DFT results

ordered Nb₃Te₀.₅Se₀.₅ (Pm3̄, cubic) by vdW-DF3-opt1 → formation energy -0.19 eV/atom
MoN₆Nb₅ (P6̄2m, hexagonal) by PBEsol → formation energy -1.16 eV/atom
N₃Nb₂Ta (P4/mmm, tetragonal) by PBEsol → formation energy -0.77 eV/atom
Ge₄Ir₃Pt (P4/mmm, tetragonal) by LDA (remark: doubtful: it includes the strain energy of another functional's geometry) → formation energy -0.03 eV/atom